Simulation summary

monoclinic (P21/c) HfO2 with Nd on 6.25% of the cation sites and compensating vacancies on 1.56% of the O sites, clamped to the polar phase's (001) plane at 0% biaxial strain, in its own lowest orientation, one quasi-random Hf30Nd2O63 cell by r²SCAN+rVV10 -> mean Bader charge of Nd 2.19 e, mean Bader charge of Hf 2.72 e, mean Bader charge of O -1.36 e